Formula & Method & Shortest interfacial Ni–Al bond, adsorbate Ni to surface Al [Å] & Shortest nickel-nickel bond from adsorbate to surface [Å] & Shortest interfacial C–Al bond, adsorbate C to surface Al [Å] & Shortest interfacial Cl–Al bond, adsorbate Cl to surface Al [Å] & Ni-C bond length of the adsorbed species [Å] & C-H bond length of the adsorbed species [Å] \\
\hline
Ni(CH$_3$)Cl* on Al/Ni-terminated NiAl(110) & rev-vdW-DF2 & 2.41 & 2.48 & 2.32 & 2.34 & 1.92 & 1.11 \\